Simulation summary

At the ωB97X-D3(BJ) level, the gas-phase ligand-exchange TS for Co(CH2CHCH2)(CO)3 + TiCl4 → CoCl(CO)3 + Ti(CH2CHCH2)Cl3 (step 2 of 2 along the singlet reaction coordinate) shows a d(Ti–C) for the bond formed by the reaction of 2.08 Å and a Mayer bond order of the Ti–C bond formed in the reaction of 1.26.